DFT results

InAlW2O8 (space group P-3m1) was studied in r2SCAN+U shifted to the HSE06 gap, where its n∞ equals 1.93, its ε∞ equals 3.71, its optical constant n at 589 nm equals 1.98, its long-wavelength birefringence equals 0.034, its birefringence at 589 nm equals 0.031 and its reciprocal dispersive power equals 26. Within r2SCAN meta-GGA, Y2CoPt (space group Amm2) is found to have a V/N of 22 A^3/atom. Within r2SCAN meta-GGA, Ba2YF7 (space group P21/c) is found to have a nearest-neighbour Y–F distance of 2.20 angstrom and a nearest-neighbour Ba–F distance of 2.63 angstrom. Au7Sb (space group C2/m) was studied in r2SCAN meta-GGA, where its 5d-projected electron count per Au site in the occupied bands equals 9.8, its occupied Au 5d band centre relative to EF equals -4.35 eV, its 5s-projected electron count per Sb site in the occupied bands equals 1.9, its occupied Sb 5s band centre relative to EF equals -9.31 eV, its 5p-projected electron count per Sb site in the occupied bands equals 3.4 and its occupied Sb 5p band centre relative to EF equals -4.26 eV. Y2AgIn (space group P4/mmm) was studied in r2SCAN meta-GGA, where its nearest-neighbour Y–Ag distance equals 3.21 angstrom and its nearest-neighbour Y–In distance equals 3.21 angstrom. Within r2SCAN meta-GGA, Mg3Cu8In (space group R3m) is found to have an average Bader volume of Mg of 6.1 Å³, an average Bader volume of Cu of 16.4 Å³ and an average Bader volume of In of 20.4 Å³. Within r2SCAN shifted to the HSE06 gap+SOC, RbAg2BiBr6 (space group R3) is found to have a calculated excess of the optical onset over the energy gap of 0.04 eV, a direct absorption onset at α = 10 μm⁻¹ of 3.17 eV, a direct-transition absorption coefficient α(589 nm) of 0.00 per μm and an ideal solar cell efficiency η (thickness L = 0.5 μm, direct absorption) of 12.3 %. Within r2SCAN meta-GGA, BaGe(BO3)2 (space group R-3) is found to have an elastic modulus c15 of -20.6 GPa. Within r2SCAN meta-GGA, Y3ScAg4 (space group P4/mmm) is found to have a 4d-projected electron count per Y site in the occupied bands of 2.2, an occupied Y 4d band centre relative to EF of -1.90 eV, a 3d-projected electron count per Sc site in the occupied bands of 1.8, an occupied Sc 3d band centre relative to EF of -1.67 eV, a 4d-projected electron count per Ag site in the occupied bands of 9.7 and an occupied Ag 4d band centre relative to EF of -5.25 eV. Within r2SCAN meta-GGA, MgPdAu2 (space group P4/mmm) is found to have a small-sphere absorption in water over the 400–700 nm range of 20 μm²/μm³ and a small-sphere absorption in water over the 700–1350 nm range of 3.9 μm²/μm³. U2CmO6 (space group Cc) was studied in r2SCAN+U, where its convex hull distance ΔE_hull equals 11 meV per atom, its density equals 11.09 g/cm³ and its net magnetisation equals 10 μB per formula unit. Within r2SCAN meta-GGA, Sr2Au6Al3 (space group R-3c) is found to have an interband ε2 averaged over 800–2500 nm of 46.